DFT results

A P atom occupying a Ge lattice site paired with O at an interstitial site in zinc blende SiGe (ordered alloy, charge state +1, Cs symmetry) was studied in RPBE at r2SCAN's lattice, where its bond length O-Si (at the defect, 64-site cell, one k-point) equals 1.619 Å and its mean distance from P to 4 Si neighbours (for the defect's P, 64-site cell, one k-point) equals 2.334 Å.